Computed values

Q: What does ωB97M-V//r2SCAN+rVV10 give for methoxo(methyl)bis(methylcyclopentadienyl)hafnium adsorbed on a full inhibitor layer of aniline (bound by aniline + OH* → C6H6N* + H2O; 4.2 per nm²) on amorphous HfO2 with 6.7 OH per nm² (1.19 nm² cell) (remark: not checked against measurements; one patch of a glass that a learned potential made)?
A: The molecular adsorption energy (negative if bound) is -0.94 eV.

Q: What does optB88-vdW//r2SCAN+rVV10 give for HfCl4 adsorbed on a full inhibitor layer of acetylacetone (enol) (bound by Hacac → C5H7O2* + ½ H2; 3.4 per nm²) on bare TiN(100) slab (1.78 nm² supercell) (remark: not checked against measurements)?
A: The molecular adsorption energy (negative if bound) is -0.50 eV.

Task: estimate the ωB97M-V//r2SCAN+rVV10 result for (cyclopentadienyl)tris(dimethylamido)hafnium adsorbed on a full inhibitor layer of butyltrihydroxysilane (bound by Si(nBu)(OH)3 + H* → SiC4H11O2* + H2O; 2.8 per nm²), less one molecule per cell, on OH-terminated amorphous SiO2 (4.1 OH nm⁻²) (1.45 nm² supercell) (remark: not checked against measurements; a better pose may have been missed; one patch of a glass that a learned potential made; the slab has a lower form).
Answer: molecular adsorption energy (negative if bound) -0.95 eV

Q: What does ωB97M-V//r2SCAN+rVV10 give for bis(ethylcyclopentadienyl)ruthenium adsorbed on a full inhibitor layer of acetylacetone (enol) (bound by Hacac + OH* → C5H7O2* + H2O; 3.6 per nm²) on OH-terminated amorphous Al2O3 (7.2 OH nm⁻²) (1.11 nm² supercell) (remark: not checked against measurements; crowded by its periodic images; one patch of a glass that a learned potential made; the slab has a lower form)?
A: The molecular adsorption energy (negative if bound) is -0.83 eV.

Q: What does r2SCAN+rVV10 give for MoCl5 adsorbed on a full inhibitor layer of isopropanol (bound by iPrOH → C3H7O* + ½ H2; 4.0 per nm²) on bare W(110) slab (1.48 nm² supercell) (remark: not checked against measurements; the inhibitors move aside, over an unknown barrier)?
A: The molecular adsorption energy (negative if bound) is -4.99 eV.

Task: estimate the ωB97M-V//r2SCAN+rVV10 result for tricarbonyl(trimethylenemethane)ruthenium adsorbed on amorphous Si3N4 with 4.3 F and 4.3 NH per nm² (1.16 nm² cell) (remark: not checked against measurements; one patch of a glass that a learned potential made; the slab has a lower form).
Answer: molecular adsorption energy (negative if bound) -0.73 eV

Q: What does r2SCAN+rVV10 give for tetrakis(dimethylamido)hafnium adsorbed on a full inhibitor layer of ethanol (bound by EtOH → C2H5O* + ½ H2; 4.7 per nm²), less one molecule per cell, on bare Cu(111) slab (1.48 nm² supercell) (remark: not checked against measurements; the inhibitors move aside, over an unknown barrier)?
A: The molecular adsorption energy (negative if bound) is -0.99 eV.

Q: What does r2SCAN+rVV10 give for Mo(CO)6 adsorbed on a full inhibitor layer of pyrrole (bound by pyrrole → C4H4N* + ½ H2; 4.6 per nm²) on bare Mo(110) slab (1.54 nm² supercell) (remark: not checked against measurements)?
A: The molecular adsorption energy (negative if bound) is -0.60 eV.